At the HSE06 ΔSCF on r2SCAN+rVV10 geometries level, a C atom (in C7H10HfN; bonded to H, 2 C and Hf; one of 5 alike) of the adsorbed product of the step O-Hf(C5H5)(NMe2)2* → O-Hf(C5H5)(NMeCH2)* + HNMe2 (earlier: HfCp(NMe2)3 binds at O-H and loses NMe2 as HNMe2) on OH-terminated α-cristobalite SiO2(101) bearing 4.9 single Si–OH groups per square nanometer (coverage 0.61 per nm²) (remark: not checked against measurements; the product may have lower forms) shows a C 1s CLS (zero at C attached to H, 2 C and Hf in gas-phase Hf(C5H5)(NMe2)3) of -0.06 eV.
At the r2SCAN ΔSCF on r2SCAN+rVV10 geometries level, a C atom (bonded to H, 2 C and Ru; one of 5 alike) of intact adsorbed RuCp2 on bare Mo(110) (coverage 0.89 per nm²) (remark: not checked against measurements; partly dissociated, with a bond stretched by over 18%) shows an EB(C 1s) + Φ(adsorbate-free surface) − EB(C 1s, C bonded to H, 2 C and Ru in RuCp2 gas) of -0.76 eV, an initial-state part of the C 1s shift (relative to C bonded to H, 2 C and Ru in gaseous RuCp2, after adding the adsorbate-free surface's work function) of 1.54 eV and a final-state (screening) part of the C 1s shift (relative to C bonded to H, 2 C and Ru in gaseous RuCp2, after adding the adsorbate-free surface's work function) of -2.30 eV.
According to RPBE ΔSCF on r2SCAN+rVV10 geometries, a C atom (in C8H23N4Zr; bonded to 3 H and N; one of 7 alike) of reacted Zr(NMe2)4 (split into C8H23N4Zr (on W) and H (on W)) on pristine W(110) (coverage 0.88 per nm²) (remark: not checked against measurements; other products may be lower) has a core-level C 1s binding-energy shift (relative to C bonded to 3 H and N in gaseous Zr(NMe2)4, a mean over 8 such atoms, after adding the adsorbate-free surface's work function) of -0.71 eV.
At the PBEsol ΔSCF on r2SCAN+rVV10 geometries level, a C atom (bonded to H, O and C, and to O of the surface) of intact adsorbed butanal on hydroxylated m-ZrO2(-111) at a bridging OH coverage of 4.5 nm⁻² (coverage 0.75 per nm²) (remark: not checked against measurements; a bond of the surface opens) shows a core-level C 1s binding-energy shift (relative to C bonded to H, O and C in gaseous butanal) of -1.33 eV.
At the RPBE ΔSCF on r2SCAN+rVV10 geometries level, a C atom (bonded to H, 2 C and Mo, and to Ru of the surface; C-C 1.47 Å, C-Mo 2.41 Å, C-surface Ru 2.25 Å) of intact adsorbed Mo(C6H6)2 on pristine Ru(0001) (coverage 0.99 per nm²) (remark: not checked against measurements; partly dissociated, with a bond stretched by over 18%; at best metastable, as a reacted form is lower) shows a core-level C 1s binding-energy shift (relative to C bonded to H, 2 C and Mo in gaseous Mo(C6H6)2, after adding the adsorbate-free surface's work function) of -0.67 eV.
According to PBEsol ΔSCF on r2SCAN+rVV10 geometries, a C atom (bonded to H, 2 C and Mg; C-C 1.37 to 1.45 Å, C-Mg 2.52 Å; one of 2 alike) of intact adsorbed MgCp2 on bare Ge(100), with buckled dimers (p(2×2)) (coverage 0.78 per nm²) (remark: not checked against measurements; partly dissociated, with a bond stretched by over 18%; less sure, as electrons probably drifted into a level that the hole pulls down) has a ΔBE(C 1s) vs. C bonded to H, 2 C and Mg in MgCp2(g) of -0.90 eV.
According to r2SCAN ΔSCF on r2SCAN+rVV10 geometries, a C atom (in C12H30N3Ti; bonded to 3 H and C; one of 6 alike) of the adsorbed product of the step O-H* + Ti(NEt2)4 → O-Ti(NEt2)3* + HNEt2 on hydroxylated anatase TiO2(001), with 4.7 terminal OH per nm² (coverage 0.78 per nm²) (remark: not checked against measurements; the real surface's full reconstruction is left out; the product may have lower forms) has a core-level C 1s binding-energy shift (relative to C bonded to 3 H and C in gaseous Ti(NEt2)4) of -0.18 eV, an initial-state part of the C 1s shift (relative to C bonded to 3 H and C in gaseous Ti(NEt2)4) of 0.66 eV and a final-state (screening) part of the C 1s shift (relative to C bonded to 3 H and C in gaseous Ti(NEt2)4) of -0.84 eV.
At the r2SCAN ΔSCF on r2SCAN+rVV10 geometries level, a C atom (bonded to 2 C and Co, and to Ir of the surface) of intact adsorbed dicobalt hexacarbonyl tert-butylacetylene on pristine Ir(111) (coverage 0.63 per nm²) (remark: not checked against measurements; partly dissociated, with a bond stretched by over 18%; at best metastable, as a reacted form is lower) shows a core-level C 1s binding-energy shift (relative to C bonded to 2 C and 2 Co in gaseous CCTBA, after adding the adsorbate-free surface's work function) of -1.14 eV, an initial-state part of the C 1s shift (relative to C bonded to 2 C and 2 Co in gaseous CCTBA, after adding the adsorbate-free surface's work function) of 1.24 eV and a final-state (screening) part of the C 1s shift (relative to C bonded to 2 C and 2 Co in gaseous CCTBA, after adding the adsorbate-free surface's work function) of -2.38 eV.